First-principles data

Mg3La3Pt2Pd (P-62m, No. 189)
functional: DFT-PBEsol
atomic volume: 22.8 Å^3/atom